Calculated properties

* hydrogenated amorphous silicon carbon nitride (SiCN:H) with 39 at.% H (model composition Si36N22C28H54), reaction Si-H + H2O → Si-OH + H2 of one molecule with one Si-H bond, at one 1.5 Å bond picked for a low transition state, with the attacked Si bonded to 1 H, 1 N and 2 C, and the leaving H to 1 Si, at the transition state: r2SCAN+rVV10 (remark: the glass is a bond-switching model) Bader charge on the attacked Si atom 2.88 e, net Bader charge on the departing H -0.54 e, net atomic charge of the molecule's O from Bader analysis -1.36 e, AIM charge on the hydrogen atom being transferred 0.48 e
* single Cu adatom on a 1-ML pseudomorphic Cu film on Rh(111): transition-state theory on r2SCAN+rVV10 with PBEsol's prefactor (remark: not checked against measurements; the slab's magnetism may be an artefact; the added element's arrangement is assumed; only a scale, as the barrier is under 3 kT) single-path hopping rate in the most favourable direction at 100 °C 1.9e+11 s⁻¹, single-path hopping rate in the most favourable direction at 250 °C 3.9e+11 s⁻¹, single-path hopping rate in the most favourable direction at 400 °C 5.7e+11 s⁻¹
* gaseous GeEtCl3⁻, doublet, anion of: trichloro(ethyl)germane: ωB97X-D3(BJ) Hirshfeld charge q(Ge) 0.23 e, net Hirshfeld charge on the Et ligand -0.19 e, algebraically smallest Hirshfeld charge of an individual chlorine atom -0.38 e, max. Hirshfeld charge on one Cl atom -0.28 e, Hirshfeld spin population on the Ge atom 0.47, Hirshfeld ρ_spin(C₂H₅) 0.07
* (Gd, Ge)-codoped ZrO2 in the antipolar Pbca structure (12.5% and 6.25% cation substitution, respectively, with compensating vacancies at 3.12% of O sites), zero external stress, random alloy modelled by one Zr26Gd4Ge2O62 SQS: r2SCAN+rVV10 (remark: not checked against measurements) shortest pseudocubic lattice parameter 5.100 Å, median of the three pseudocubic lattice parameters 5.126 Å, longest pseudocubic lattice constant 5.259 Å
* CN adsorbed on Al/Ni-terminated NiAl(110) precovered with 6.4 CN per nm², A = 0.94 nm²: rev-vdW-DF2 (remark: the layer rearranges into a higher form than its reference, and a lower one may exist) shortest interfacial C–Al bond, adsorbate C to surface Al 1.97 Å, shortest interfacial C–Ni bond, adsorbate C to surface Ni 2.09 Å, shortest interfacial N–Al bond, adsorbate N to surface Al 1.93 Å, shortest interfacial N–Ni bond, adsorbate N to surface Ni 2.19 Å, r(C–N) within the adsorbate 1.23 Å
* In-Zn-O in the amorphous phase (In:Zn at. ratio 1:3), O atom (bonded to 1 In and 4 Zn; to 1 In and 3 Zn without the defect; 3.36 Å from the defect) at an O vacancy (charge +2; the missing O was bonded to 2 In and 2 Zn; nearest metals In at 1.6 Å, Zn at 2.8 Å, In at 2.8 Å, Zn at 3.2 Å and Zn at 3.2 Å): LAK on r2SCAN geometries (remark: such values missed their lab check; a learned potential made the glass; includes a lasting rearrangement of the glass) ¹⁷O quadrupole coupling constant (C_Q) 2.17 MHz
* anatase TiO2/SiO2 (001) superlattice, repeat unit of 1 then 1 cation planes, zero applied stress, space group I-4m2, ideal anatase parent-cell axes, a ≤ b: PBEsol on r2SCAN+rVV10 geometries (remark: not checked against measurements) site-averaged aa component of the Si Born effective charge tensor 3.92 e, mean Si BEC along b 3.92 e, average Born effective charge of Si along the c axis 4.19 e, site-averaged aa component of the Ti Born effective charge tensor 5.58 e, mean Ti BEC along b 5.58 e, average Born effective charge of Ti along the c axis 4.65 e
* gas-phase dissociative electron attachment e⁻ + n-C4F9 → n-C3F7 + CF2⁻, parent molecule: nonafluorobutyl radical: ωB97M-V//ωB97X-D3(BJ) (remark: not checked against measurements) thermochemical reaction threshold ΔE(0 K) 2.00 eV
* the reaction Ru(Me-amd)(CO)2* → Ru(CO)2* + Me-amd* on Ru/Si-terminated CsCl-type RuSi(110), Me-amd: N,N'-dimethylacetamidinate: r2SCAN+rVV10//rev-vdW-DF2 (remark: this method puts whole depositions too far uphill) reaction energy at infinite separation of the adsorbed species 0.13 eV
* the first transition state in the aqueous cleavage of the Mo-O bond of MoO2(OH)-OMoO2OH (a cluster model of MoO3) by HO2⁻ (keeping its O-O bond), 3 further explicit waters, etchant at 1 mol/L, a path on which the metal first binds the new group; at this point: Mo-O forms: ωB97M-V/SMD//B3LYP-D4 (remark: the vibrations don't confirm a saddle) Mo(central)–O(leaving) Wiberg index 0.80, IAO net charge q(Mo) of the central atom 1.93 e, IAO partial charge of the leaving oxygen atom -0.83 e, WBI of the forming Mo–O bond 0.03
* bare ruthenium(0001), reaction [C4H9S]* + Hf(NO3)4 → NO3* + [C4H9S]Hf(NO3)3 at a full inhibitor layer of butanethiol (bound by BuSH → C4H9S* + ½ H2; 5.7 per nm²), less one molecule per cell,, supercell area of 1.57 nm²: r2SCAN+rVV10 (remark: not checked against measurements; from a constrained structure, not a true saddle; the top may be a constrained point on the way into the layer) apparent activation energy relative to the separated reactants -0.12 eV
* hydrolytic Si–N scission mediated by aqueous H3PO4 in a Si(NHSiH3)F2-NHSiH3 cluster representing silicon nitride, 3 additional explicit water molecules, 1 M etchant, associative mechanism: PBE0-D3(BJ)/SMD//B3LYP-D4 (remark: this method missed its lab check) relative free energy ΔG of the adduct INT3 at 25 °C with the separated reactants as reference 11.8 kJ mol⁻¹, G(TS4) − G(separated reactants) for Si–O bond formation at 25 °C 35.5 kJ mol⁻¹, ΔG(separated reactants → adduct Int4) at 25 °C -17.2 kJ mol⁻¹, Gibbs free energy of the fifth intermediate (adduct) relative to the separated reactants at 25 °C -28.8 kJ mol⁻¹, Gibbs energy of the sixth transition state relative to the separated reactants (Si-O breaks and 3 H transfers, 25 °C) 35.6 kJ/mol, relative free energy ΔG of the adduct intermediate Int6 at 25 °C with the separated reactants taken as zero 9.8 kJ mol⁻¹
* clean p(2×2)-reconstructed Ge(100) surface with asymmetric (buckled) dimers after uptake of 1.6 O atoms/nm², cell area 1.28 nm²: r2SCAN+rVV10 (remark: a rebuilt layer, which a real surface needn't reach) mean Bader charge before modification of surface Ge bonded to 2 O of the added atoms -0.01 e, post-modification mean Bader charge of surface Ge bound to 2 added O 1.00 e, average backbond length to Ge before the modification for surface Ge bound to 2 of the added O (intact backbonds only) 2.495 Å, mean d(Ge–Ge) of intact back bonds, post-modification, surface Ge with 2 added O 2.501 Å
* GaP in F-43m, (111) intrinsic stacking fault, short supercell: r2SCAN (remark: this method missed its lab check on alloys) planar fault energy 47.0 mJ/m²
* aqueous cleavage of the Sn-O bond of Sn(OH)3-OGa(OH)2(H2O) (a cluster model of an oxide of In, Ga, Zn or Sn, such as IGZO or ITO) by HCl, route starting with metal binding of the new group, in 1 M pre-associated etchant with 3 extra explicit solvent waters: PBE0-D3(BJ)/SMD//B3LYP-D4 (remark: this method missed its lab check; includes the metal's uptake of water; the metal may hold too few waters; forms with a further bridge, which can be much lower, were left out) G_rel of the reactant complex (RC) at 25 °C, with the infinitely separated reactants set to zero -77.9 kJ mol⁻¹, ΔG of TS1 for Sn-Cl bond formation at 25 °C with respect to the separate reactants -40.3 kJ mol⁻¹, Gibbs free energy at 25 °C of intermediate Int1 (after the metal binds a new ligand other than water, before bond cleavage) referenced to the infinitely separated reactants -68.8 kJ mol⁻¹, free energy at 25 °C of the second activated complex (2 hydrogen transfers) relative to the sum of the individual reactant free energies -65.0 kJ mol⁻¹, G(INT2) − G(separated reactants) at 25 °C (bond intact, new non-aqua ligand on the metal) -97.6 kJ mol⁻¹, ΔG‡ for Sn-O bond cleavage via TS3 measured from the separated reactants at 25 °C -54.1 kJ mol⁻¹
* low-cristobalite SiO2 (101) facet terminated by single silanols at 4.9/nm², C atom (in C6H16MoN3; bonded to N and 3 C) of the adsorbed product of the step O-Mo(NtBu)2(NMe2)* → O-Mo(NtBu)(NMe2)(NH)* + Me2C=CH2 (earlier: Mo(NtBu)2(NMe2)2 binds at O-H and loses NMe2 as HNMe2), coverage 0.61 × 10¹⁴ cm⁻²: r2SCAN ΔSCF on r2SCAN+rVV10 geometries (remark: not checked against measurements; the product may have lower forms) core-level C 1s binding-energy shift (relative to C bonded to N and 3 C in gaseous Mo(NtBu)2(NMe2)2) 0.63 eV, initial-state part of the C 1s shift (relative to C bonded to N and 3 C in gaseous Mo(NtBu)2(NMe2)2) 1.01 eV, final-state (screening) part of the C 1s shift (relative to C bonded to N and 3 C in gaseous Mo(NtBu)2(NMe2)2) -0.38 eV